Calculated properties

monoclinic SrPoO3·H2O in P21/c by r²SCAN+rVV10 -> closest O–H contact distance 1.01 Å, closest Po–O contact distance 1.98 Å, closest Sr–O contact distance 2.49 Å
monoclinic As1 Au1 O1 S1 in P21 by r2SCAN -> closest As–O contact distance 1.77 Å, closest Au–S contact distance 2.28 Å
monoclinic C2H5N4O3PZn in C2/c by r²SCAN+rVV10 -> closest N–H contact distance 1.01 Å, closest C–N contact distance 1.17 Å, closest P–H contact distance 1.40 Å, closest P–O contact distance 1.52 Å, closest Zn–O contact distance 1.92 Å
orthorhombic Br2 Rb5 Te2 in Cmce by r²SCAN+rVV10 -> Te–Te nearest-neighbor distance 3.40 Å, closest Rb–Br contact distance 3.47 Å
orthorhombic Ru5 W1 in Amm2 by r2SCAN -> Ru–Ru nearest-neighbor distance 2.65 Å, closest W–Ru contact distance 2.67 Å
orthorhombic Nb12 Sb3 Sn1 in Pmmm by r2SCAN -> Nb–Nb nearest-neighbor distance 2.62 Å, closest Nb–Sb contact distance 2.95 Å, closest Nb–Sn contact distance 2.96 Å
La2Pd2Ag3 in C2/m by r2SCAN -> Pd–Pd nearest-neighbor distance 2.73 Å, closest Pd–Ag contact distance 2.80 Å, closest La–Pd contact distance 2.86 Å
rhombohedral Ca2 Ge1 Ir3 in R-3m by r2SCAN -> closest Ir–Ge contact distance 2.58 Å, closest Ca–Ir contact distance 3.00 Å
orthorhombic C1 O3 Yb1 in Pmmn by r2SCAN -> closest C–O contact distance 1.28 Å, closest Yb–O contact distance 2.45 Å
C34H31NO2 in P1 by r²SCAN+rVV10 -> closest H–O contact distance 0.97 Å, closest C–H contact distance 1.08 Å, closest C–N contact distance 1.34 Å, C–C nearest-neighbor distance 1.39 Å, closest C–O contact distance 1.43 Å
monoclinic O12 Sm5 V2 in C2/m by r²SCAN+U -> closest V–O contact distance 1.84 Å, closest Sm–O contact distance 2.33 Å
triclinic O8 Pu1 Te2 Tl2 in P-1 by r²SCAN+rVV10 -> closest Pu–O contact distance 1.78 Å, closest Te–O contact distance 1.86 Å, closest Tl–O contact distance 2.49 Å
orthorhombic Al3 Pd1 Sr1 in Pnma by r2SCAN -> closest Pd–Al contact distance 2.44 Å, closest Sr–Al contact distance 3.22 Å
tetragonal Bi1 Ga2 Mg4 in I-4m2 by r2SCAN -> closest Mg–Ga contact distance 2.82 Å, closest Mg–Bi contact distance 3.06 Å
ScZrCo in Cm by r2SCAN -> closest Zr–Co contact distance 2.59 Å, closest Sc–Co contact distance 2.60 Å
orthorhombic C1 Hf3 Pd1 in Cmcm by r2SCAN -> closest Hf–C contact distance 2.27 Å, closest Hf–Pd contact distance 2.77 Å
monoclinic As1 S1 Sb2 Sr6 in P21/c by r²SCAN+rVV10 -> closest Sr–S contact distance 2.94 Å, closest Sr–As contact distance 2.98 Å, closest Sr–Sb contact distance 3.31 Å
rhombohedral Nd2 Zn17 in R-3m by r2SCAN -> Zn–Zn nearest-neighbor distance 2.55 Å, closest Nd–Zn contact distance 3.11 Å
tetragonal Mg1 Pd5 Te1 in P4/mmm by r2SCAN -> closest Pd–Te contact distance 2.66 Å, closest Mg–Pd contact distance 2.78 Å, Pd–Pd nearest-neighbor distance 2.78 Å
orthorhombic Eu2 In1 O7 Sb1 in Imma by r2SCAN -> closest Sb–O contact distance 1.97 Å, closest In–O contact distance 2.14 Å, closest Eu–O contact distance 2.24 Å
orthorhombic Bi5 Ca1 in Cmmm by r²SCAN+rVV10 -> closest Ca–Bi contact distance 3.32 Å, Bi–Bi nearest-neighbor distance 3.36 Å
tetragonal Al1 Bi1 Hf2 Pt2 in I-42d by r2SCAN -> closest Hf–Pt contact distance 2.63 Å, closest Pt–Al contact distance 2.67 Å, closest Pt–Bi contact distance 2.82 Å
orthorhombic Ag1 Cu1 La2 in Amm2 by r2SCAN -> closest Cu–Ag contact distance 2.83 Å, closest La–Ag contact distance 3.10 Å, closest La–Cu contact distance 3.11 Å
FrBaTaS4 in P21/m by r²SCAN+rVV10 -> closest Ta–S contact distance 2.26 Å, closest Ba–S contact distance 3.18 Å, closest Fr–S contact distance 3.59 Å
monoclinic C19H18O2 in P21 by r²SCAN+rVV10 -> closest C–H contact distance 1.08 Å, closest C–O contact distance 1.22 Å, C–C nearest-neighbor distance 1.33 Å
monoclinic Cl8 K1 Pb1 Pu2 in P2/m by r²SCAN+U -> closest Pu–Cl contact distance 2.78 Å, closest Pb–Cl contact distance 2.87 Å, closest K–Cl contact distance 3.06 Å
orthorhombic Al1 Ga1 Ti1 Zn1 in Pmmm by r2SCAN -> closest Ti–Ga contact distance 2.75 Å, closest Zn–Al contact distance 2.75 Å
K3YSc2Se6 in C2/m by r²SCAN+rVV10 -> closest Sc–Se contact distance 2.75 Å, closest Y–Se contact distance 2.85 Å, closest K–Se contact distance 3.19 Å
orthorhombic Mn4 Pd3 Rh1 in Pmmm by r2SCAN -> closest Mn–Rh contact distance 2.66 Å, closest Mn–Pd contact distance 2.69 Å
orthorhombic Au1 Sr2 in Cmc21 by r2SCAN -> closest Sr–Au contact distance 3.19 Å
cubic Cl6 K2 Si1 in Fm-3m by r²SCAN+rVV10 -> closest Si–Cl contact distance 2.22 Å, closest K–Cl contact distance 3.37 Å
La2Pt3AuAs4 in P-4m2 by r2SCAN -> closest Pt–As contact distance 2.48 Å, closest Au–As contact distance 2.63 Å, closest La–As contact distance 3.33 Å